Simulation summary

the isolated neutral H–W diatomic system (lowest-energy state found, with respect to the isolated atoms) was studied in scalar-relativistic PBE0 (remark: not checked against measurements; lacks spin-orbit coupling, which matters here), where its interaction energy at a separation of 0.45 Å equals 176.5 eV, its interaction energy at a separation of 0.5 Å equals 130.1 eV, its interaction energy at a separation of 0.6 Å equals 73.10 eV, its interaction energy at a separation of 0.7 Å equals 42.48 eV, its interaction energy at a separation of 0.8 Å equals 25.04 eV and its interaction energy at a separation of 0.9 Å equals 14.54 eV. Within LDA on r2SCAN+rVV10 geometries, an unsupported (111) nanosheet comprising 5 cationic layers of orthorhombic Pca21-ZrO2 (polar direction [001], 1×2 periodicity, OH⁻/H⁺ adsorbed on the positive/negative surface, 3 of each ion per 92 Å² cell) (remark: not checked against measurements) is found to have a bulk energy of the parent phase with respect to monoclinic P21/c bulk of 40.1 meV per cation. The complex of an interstitial B atom and a substitutional Cl_Cu defect in Cu (Fm-3m) (108-atom host supercell, defects separated by 3.39 Å, no host atom adjacent to both, 6 copper atoms next to the boron) was studied in PBEsol on rescaled r2SCAN geometries (remark: not checked against measurements; the lone B has another site of nearly the same energy), where its binding energy (positive for attraction) equals 0.109 eV. the gas-phase reaction GeCl(NMe2)3 → GeCl(NMe2)2 + NMe2 was studied in a collision-limit estimate on ωB97M-V//PBE0-D3(BJ) (remark: not checked against measurements), where its maximum possible log10 k∞ at 200 °C, k∞ in s⁻¹ equals -12.7, its maximum possible log10 k∞ at 300 °C, k∞ in s⁻¹ equals -6.9 and its maximum possible log10 k∞ at 400 °C, k∞ in s⁻¹ equals -2.9. the formation of Mo(NH2)* and N(CH3)2* from Mo(N(CH3)2)(NH2)* on the Mo/N-terminated (001) facet of β-phase Mo2N was studied in optB88-vdW//rev-vdW-DF2 (remark: the same calculation in rev-vdW-DF2 missed its lab check; the saddle has no imaginary mode on a rigid slab; an earlier saddle may be higher), where its intrinsic activation energy of the surface step, from the adsorbed reactant equals 1.28 eV. Within r2SCAN+rVV10//rev-vdW-DF2, the reaction SiI3OC(CH3)(CHC(CH3)(O))* → acac* + SiI3* on Co/Si-terminated CoSi(100) (acac: acetylacetonate) (remark: the same calculation in rev-vdW-DF2 missed its lab check; a lower, chelated state may have been missed; only an estimate, as no saddle converged; the slab's lower magnetic state isn't used; further bonds break past the saddle) is found to have an intrinsic activation energy of the surface step, from the adsorbed reactant of 0.72 eV. (benzene)(1,3-cyclohexadiene)ruthenium adsorbed on a full inhibitor layer of (dimethylamino)trimethylsilane (bound by SiMe3(NMe2) + H* → SiC3H9* + C2H7N; 2.8 per nm²), less one molecule per cell, on non-crystalline SiO2 with 4.1 surface OH groups per square nanometer (in-plane cell area 1.45 nm²) was studied in optB88-vdW//r2SCAN+rVV10 (remark: not checked against measurements; one patch of a glass that a learned potential made; the slab has a lower form), where its adsorption energy for molecular (undissociated) adsorption, negative if favorable equals -0.91 eV. Within r2SCAN-D4//ωB97X-D3(BJ), the gas-phase dissociative ionization e⁻ + AlCl(NCO) → Al(NCO) + Cl⁺ + 2 e⁻ (remark: not checked against measurements) is found to have a thermodynamic energy threshold E_thr at 0 K of 16.42 eV. Within HSE06 hybrid DFT, the point defect Cu_Si in 4H-SiC (P6_3mc) (4H polytype, charge 0, spin 3/2, on the hexagonal site of Si, about C3v symmetry, nucleus: C with 4 Si at 1.88 to 1.89 Å, 4.76 Å from the atom with the most spin, mean of 6 alike) is found to have an isotropic HFCC for ¹³C of 3.46 MHz, an anisotropic ¹³C HFC A_aniso (A∥ = A_iso + 2A_aniso) of 1.55 MHz, a spin-up minus spin-down electron count in the atom's Voronoi cell of 0.039 electrons, a net s-electron spin within the atom's projector augmented-wave sphere of 0.002 electrons and a site-projected net spin of p character (PAW sphere) of 0.024 electrons. dissociative electron attachment to gas-phase Ta(O)H2 yielding O⁻ and TaH2 was studied in B2GP-PLYP-D3(BJ)//ωB97X-D3(BJ) (remark: not checked against measurements; a ground state's spin is unsure), where its thermodynamic energy threshold E_thr at 0 K equals 7.34 eV. Within r2SCAN+rVV10, a freestanding (001)-oriented monoclinic HfO2 (P21/c) thin film with a thickness of 6 cation layers (NH groups replacing surface oxygen one for one, 1 per 26 Å² on each face) (remark: not checked against measurements) is found to have a tensile (+) or compressive (−) surface stress along the cell's 5.09 Å axis of 2.25 N/m, a surface stress perpendicular to the 5.09 Å cell edge (tensile positive) of 4.11 N/m and a shear surface stress abs(f_12) (axis 1 along the 5.09 Å lattice vector) of 5.32 N/m. Within r2SCAN+rVV10, the reaction O-H* + O-Zr(NMe2)3* → (O)2Zr(NMe2)2* + HNMe2 (later ligand exchange; following O-H* + Zr(NMe2)4 → O-Zr(NMe2)3* + HNMe2; the grafted Zr is bonded to one O and two OH of the surface) on hydroxyl-terminated α-Al2O3(0001), 15.3 bridging OH per nm² (in-plane supercell area 1.37 nm²) is found to have a ZPVE correction to the activation barrier of -0.10 eV and a difference in zero-point energy between the separated products and the reactant state (products minus reactant) of -0.02 eV. HF adsorbed on AlN(0001), with OH on three in four of the top Al atoms and H2O on the rest (coverage 1.00 per nm², intact) was studied in r2SCAN+rVV10 (remark: the slab has an unscreened polarization field; the surface is metastable, as it has a lower form; at best metastable, as a reacted form is lower in r2SCAN+rVV10), where its shortest hydrogen bond donated by the adsorbate's F-H group, H···O distance equals 1.28 Å and its maximum change in F–H bond length upon adsorption equals 0.147 Å. The reaction Mg-O + H2O → Mg-OH + H-O of one molecule with one Mg-O bond in MgAl2O4 (amorphous) (at one 1.97 Å bond picked for a low transition state, with the attacked Mg bonded to 5 O, and the leaving O to 1 Al and 2 Mg at angles of 94° and 137° to the bond, in the product) was studied in r2SCAN+rVV10 (remark: a learned potential made the glass; other bonds change too; the molecule falls apart with no barrier; the attacked bond doesn't fully break), where its Mg–O distance for the scissile bond (attacked to departing atom) equals 2.07 Å, its Mg–O_mol distance at the attacked Mg equals 2.15 Å, its O–H distance (O from the molecule, H the transferred atom) equals 1.50 Å and its distance between the leaving-group oxygen and the transferring hydrogen equals 1.01 Å. Within r2SCAN+rVV10, Hf(NEtMe)4 adsorbed on W(110), with half a layer of O in threefold hollows (2×1) (molecular adsorption, coverage 0.59 nm⁻²) (remark: partly dissociated, with a bond stretched by over 18%; at best metastable, as a reacted form is lower in r2SCAN+rVV10) is found to have a surface deformation energy of 0.81 eV, an adsorbate deformation energy of 3.14 eV, an interaction energy between the distorted adsorbate and distorted surface of -6.57 eV and a dispersion component of the adsorption energy from the nonlocal correlation functional of -1.62 eV. A surface Mo atom (bonded to H and 10 Mo, and to Si of the adsorbate; 0.1 Å above the adsorbate-free surface's top heavy atom; one of 2 alike) beside intact adsorbed SiH3(NiPr2) on clean Mo(110) surface (at a coverage of 0.89/nm²) was studied in r2SCAN+rVV10 (remark: at best metastable, as a reacted form is lower), where its d(Mo–H) equals 1.82 Å, its Mo-Mo bond length (min) equals 2.70 Å, its maximum Mo–Mo bond length equals 3.15 Å and its interatomic distance of the Mo-Si bond (substrate to adsorbate) equals 2.54 Å.